Formula & Symmetry & Case & Functional & Remark & Result & experimental value \\
\hline
ordered NaTa0.5Nb0.5O3 & Amm2, #38 & - & MACE-MPA-0 (machine-learned potential) & - & lowest Γ-point phonon frequency excluding acoustic modes (imaginary reported as negative) 60.92 cm^-1 & - \\
Li6LaYSb4 & P2/m & - & PBE & - & volumetric mass density 4.700 g/cm^3; ⟨d_NN⟩ 2.836 angstrom; cell parameter a 7.315 angstrom; cell length b 4.600 angstrom; length of lattice vector c 7.944 angstrom; conventional-cell β 90.13 ° & - \\
double perovskite barium indium tantalate & - & - & PBEsol & - & formation energy from the elements -2.81 eV/atom & - \\
CuCo2O2S2 & Imma & +0.5% uniaxial strain along [001] & PBEsol & doubtful & near-Fermi-level density of states (DOS, window half-width ≈ 0.4 eV) 0.562 states/eV per atom & - \\
cubic zinc telluride & - & +1.2% biaxial strain in the (001) plane & PBE & doubtful & static relative permittivity 12.4 & unstrained ZnTe (sphalerite, F-43m): static permittivity = 9.67 \\
Cd2BeS2Se & P3m1, #156 & - & PBE & - & VRH shear modulus G 13.05 GPa; polycrystalline Young's modulus (Hill) 36.28 GPa; elastic stiffness constant C11 63.09 GPa; elastic stiffness constant C12 48.42 GPa; elastic stiffness constant C13 40.47 GPa & - \\
copper monofluoride & I4/mmm, #139 & - & AM05 & doubtful: it includes the strain energy of another functional's geometry & formation energy from the elements -0.73 eV/atom & - \\
ReMg2B6 & P6/mmm, #191 & - & PET-OMat-S (machine-learned potential) & - & V/N 9.2 Å^3/atom & - \\
Al3Zr3C5 & P6_3/mmc, #194 & at 1.5 GPa & r²SCAN & - & near-Fermi-level density of states (DOS, window half-width ≈ 0.4 eV) 0.085 states/eV per atom & - \\
NaGaSe2 & I4/mcm & - & MACE-MPA-0 (machine-learned potential) & without LO-TO splitting & highest phonon wavenumber at q = 0 (without LO–TO splitting) 258 cm^-1 & - \\
RuSnAs2 & R3m, #160 & at 2 GPa & PBEsol & - & V/N 23.0 Å^3/atom & - \\
ordered Zr0.25Ti0.75O2 & Cm, #8 & +3% uniaxial strain along [100], other dimensions held & PBEsol & - & ⟨d_NN⟩ 1.936 angstrom; minimum first-shell coordination distance d_min of O 1.889 angstrom; distance from oxygen to the furthest atom in its first coordination sphere 2.192 angstrom & - \\
CuCo & P-6m2, #187 & - & r²SCAN & doubtful: it includes the strain energy of another functional's geometry & formation energy from the elements 0.11 eV/atom & - \\
BiCuBr2I2 & P2/m, #10 & at 4.5 GPa & LDA+U & - & electron effective mass m* 0.33 m0 & - \\
NiPdCoFe & Pmmm, #47 & - & PET-OMat-S (machine-learned potential) & - & lowest Γ-point phonon frequency excluding acoustic modes (imaginary reported as negative) 136.8 cm^-1 & - \\
SnSi7 & P3m1 & -1% biaxial strain in the (0001) plane & rev-vdW-DF2 & - & near-Fermi-level density of states (DOS, window half-width ≈ 0.2 eV) 0.099 states/eV per atom & - \\
HfVN2 & Pmmn & - & PBEsol & doubtful: it includes the strain energy of another functional's geometry & formation energy from the elements -1.51 eV/atom & - \\
PtVTe4 & P2/m, #10 & -3% biaxial strain in the (100) plane & PBE+D3(BJ) & - & theoretical band gap E_g 0.00 eV & - \\
GaIn5As6 & Pm, #6 & +0.75% biaxial strain in the (010) plane & PET-OMAD-S (machine-learned potential) & - & V/N 27.6 Å^3/atom & - \\
TiW2NbO8 & P2/m & +1% biaxial strain in the (010) plane & PBEsol & - & distance from titanium to the furthest atom in its first coordination sphere 2.025 angstrom; strain perpendicular to the (010) plane -0.860 % & - \\
half-Heusler BiCuMg & F-43m, #216 & - & r2SCAN+D3(BJ) & - & theoretical band gap E_g 0.00 eV & - \\
Bi3SbTe6 & R3m, #160 & -0.5% biaxial strain in the (0001) plane & rev-vdW-DF2 & - & V/N 34.0 Å^3/atom & - \\
AlB5Sb6 & Pm & - & rev-vdW-DF2 & - & average distance from the Sb site to its first coordination shell 2.316 angstrom & - \\
PbFCl-type SrFCl & - & - & PBE & - & lowest Γ-point phonon frequency excluding acoustic modes (imaginary reported as negative) 99.33 cm^-1 & - \\
MgAg4Ge & P-6m2, #187 & - & SevenNet-l3i5 (machine-learned potential) & - & lowest Γ-point phonon frequency excluding acoustic modes (imaginary reported as negative) -56.64 cm^-1 & - \\
GaIn2As2P5 & R3m, #160 & - & vdW-DF2 & doubtful: it includes the strain energy of another functional's geometry & formation energy from the elements 0.08 eV/atom & - \\
ReK2Cl3Br3 & R3m, #160 & - & LDA & - & largest local spin magnetic moment μ_spin 2.100 μB & - \\
CuNiCo & I4mm, #107 & - & PBE & - & formation energy from the elements 0.07 eV/atom & - \\
Mo3InTe3 & P63/m & - & PBEsol & - & V/N 24.5 Å^3/atom & - \\
CrNaN2 & I-42d, #122 & -0.8% biaxial strain in the (001) plane & PBE & - & near-Fermi-level density of states (DOS, window half-width ≈ 0.2 eV) 0.391 states/eV per atom; spin polarization near E_F 50.12 %; largest local spin magnetic moment μ_spin 1.044 μB; E(ε) − E(0) 0.602 meV/atom; mean biaxial stress (tension positive) -0.753 GPa & - \\
VTaS5 & I4mm, #107 & - & PBEsol & - & formation energy from the elements -0.42 eV/atom & - \\
In2PN & P4/mmm, #123 & - & PET-OMat-S (machine-learned potential) & - & formation energy from the elements 0.41 eV/atom & - \\